Task: estimate the r2SCAN+rVV10 result for Ba2Cu2Al (R-3m).
Answer: energy cost of exfoliation per unit area (ΔE_exf) 41.4 meV/Å^2, exfoliation energy E_exf 133 meV/atom, E_exf (lower-energy stacking) 43.8 meV/Å^2, monolayer density of states at the Fermi level 0.65 per eV per atom and Φ_monolayer 2.72 eV

Q: What does r2SCAN+rVV10 give for Ni2Te3Se (C2/m)?
A: The energy cost of exfoliation per unit area (ΔE_exf) is 33.3 meV/Å^2, the exfoliation energy E_exf is 137 meV/atom, the monolayer density of states at the Fermi level is 0.47 per eV per atom, the Φ_monolayer is 4.70 eV and the geometric thickness of one layer (without vdW radii) is 3.18 Å.

Task: estimate the r2SCAN+rVV10 result for Ba6NiPt2 (C2/m).
Answer: energy cost of exfoliation per unit area (ΔE_exf) 32.7 meV/Å^2, exfoliation energy E_exf 193 meV/atom, monolayer density of states at the Fermi level 1.10 per eV per atom, Φ_monolayer 2.43 eV and geometric thickness of one layer (without vdW radii) 3.29 Å

Q: What does r2SCAN+U+rVV10 give for CrCl3 (C2/m)?
A: The energy cost of exfoliation per unit area (ΔE_exf) is 12.9 meV/Å^2, the exfoliation energy E_exf is 50 meV/atom, the monolayer E_vac − E_VBM is 7.72 eV and the electron affinity of the monolayer is 4.90 eV.